Computed values

| Compound | Case | Method | Remark | Momentum-transport cross section for collisions at 100 eV [Å²] | Momentum-transport cross section for collisions at 300 eV [Å²] | Momentum-transport cross section for collisions at 1000 eV [Å²] | Momentum-transport cross section for collisions at 3000 eV [Å²] |
|---|---|---|---|---|---|---|---|
| isolated neutral Rb–Xe atom pair | lowest electronic state found, classical scattering by the repulsive part of the potential, by centre-of-mass energy | scalar-relativistic r2SCAN | not checked against measurements | 6.20 | 3.60 | 1.89 | 0.991 |
| isolated neutral Rb–Mo atom pair | lowest electronic state found, classical scattering by the repulsive part of the potential, by centre-of-mass energy | scalar-relativistic r2SCAN | not checked against measurements | 4.90 | 3.07 | 1.65 | 0.854 |
| isolated neutral O–Pd atom pair | lowest electronic state found, classical scattering by the repulsive part of the potential, by centre-of-mass energy | scalar-relativistic PBE0 | not checked against measurements | 2.62 | 1.59 | 0.826 | 0.378 |
| isolated neutral Ru–Au atom pair | lowest electronic state found, classical scattering by the repulsive part of the potential, by centre-of-mass energy | scalar-relativistic r2SCAN | not checked against measurements | 5.20 | 3.44 | 2.04 | 1.16 |
| isolated neutral Sb–Tl atom pair | lowest electronic state found, classical scattering by the repulsive part of the potential, by centre-of-mass energy | scalar-relativistic LDA | not checked against measurements | 5.81 | 3.89 | 2.28 | 1.28 |
| isolated neutral Rh–Hf atom pair | lowest electronic state found, classical scattering by the repulsive part of the potential, by centre-of-mass energy | scalar-relativistic r2SCAN | not checked against measurements | 4.65 | 3.18 | 1.91 | 1.08 |
| isolated neutral C–O atom pair | lowest electronic state found, classical scattering by the repulsive part of the potential, by centre-of-mass energy | scalar-relativistic CCSD(T) | not checked against measurements | 1.11 | 0.625 | 0.230 | 0.0758 |
| isolated neutral Sc–Ba atom pair | lowest electronic state found, classical scattering by the repulsive part of the potential, by centre-of-mass energy | scalar-relativistic PBE0 | not checked against measurements | 4.90 | 2.94 | 1.48 | 0.754 |
| isolated neutral Zn–Nb atom pair | lowest electronic state found, classical scattering by the repulsive part of the potential, by centre-of-mass energy | scalar-relativistic r2SCAN | not checked against measurements | 4.10 | 2.53 | 1.40 | 0.755 |
| isolated neutral Co–Kr atom pair | lowest electronic state found, classical scattering by the repulsive part of the potential, by centre-of-mass energy | scalar-relativistic MP2 | not checked against measurements; less sure, as one determinant describes the pair poorly; far from CCSD(T), as second order isn't enough | 3.71 | 2.35 | 1.31 | 0.663 |
| isolated neutral N–Mn atom pair | lowest electronic state found, classical scattering by the repulsive part of the potential, by centre-of-mass energy | scalar-relativistic r2SCAN | not checked against measurements | 1.85 | 1.12 | 0.539 | 0.222 |
| isolated neutral Na–La atom pair | lowest electronic state found, classical scattering by the repulsive part of the potential, by centre-of-mass energy | scalar-relativistic LDA | not checked against measurements | 3.84 | 2.19 | 1.11 | 0.525 |
| an isolated pair of neutral Co and I atoms | lowest electronic state found, classical scattering by the repulsive part of the potential, by centre-of-mass energy | scalar-relativistic Hartree-Fock | not checked against measurements | 4.55 | 2.84 | 1.53 | 0.807 |
| isolated neutral F–Ca atom pair | lowest electronic state found, classical scattering by the repulsive part of the potential, by centre-of-mass energy | scalar-relativistic MP2 | not checked against measurements | 2.23 | 1.28 | 0.607 | 0.244 |
| isolated neutral Zr–Pd atom pair | lowest electronic state found, classical scattering by the repulsive part of the potential, by centre-of-mass energy | scalar-relativistic Hartree-Fock | not checked against measurements | 4.60 | 3.03 | 1.77 | 0.943 |
| isolated neutral O–Cr atom pair | lowest electronic state found, classical scattering by the repulsive part of the potential, by centre-of-mass energy | scalar-relativistic PBE0 | not checked against measurements | 1.95 | 1.17 | 0.579 | 0.242 |
| Te + Te system (two neutral atoms in free space) | lowest electronic state found, classical scattering by the repulsive part of the potential, by centre-of-mass energy | scalar-relativistic Hartree-Fock | not checked against measurements | 6.04 | 3.83 | 2.17 | 1.15 |
| isolated neutral Cl–Pd atom pair | lowest electronic state found, classical scattering by the repulsive part of the potential, by centre-of-mass energy | scalar-relativistic CCSD(T) | not checked against measurements | 3.74 | 2.36 | 1.27 | 0.618 |
| isolated neutral N–Ag atom pair | lowest electronic state found, classical scattering by the repulsive part of the potential, by centre-of-mass energy | scalar-relativistic ωB97M-V | not checked against measurements | 2.60 | 1.55 | 0.785 | 0.351 |
| isolated neutral Ag–Re atom pair | lowest electronic state found, classical scattering by the repulsive part of the potential, by centre-of-mass energy | scalar-relativistic ωB97M-V | not checked against measurements | 5.19 | 3.40 | 2.01 | 1.14 |
| an isolated pair of neutral Ge and Rb atoms | lowest electronic state found, classical scattering by the repulsive part of the potential, by centre-of-mass energy | scalar-relativistic Hartree-Fock | not checked against measurements | 4.52 | 2.65 | 1.43 | 0.748 |
| isolated neutral Ca–Mn atom pair | lowest electronic state found, classical scattering by the repulsive part of the potential, by centre-of-mass energy | scalar-relativistic r2SCAN | not checked against measurements | 3.04 | 1.81 | 0.971 | 0.465 |
| isolated neutral Ca–Ga atom pair | lowest electronic state found, classical scattering by the repulsive part of the potential, by centre-of-mass energy | scalar-relativistic PBE0 | not checked against measurements | 3.70 | 2.11 | 1.06 | 0.532 |
| an isolated pair of neutral Ar and Os atoms | lowest electronic state found, classical scattering by the repulsive part of the potential, by centre-of-mass energy | scalar-relativistic LDA | not checked against measurements | 4.11 | 2.60 | 1.43 | 0.739 |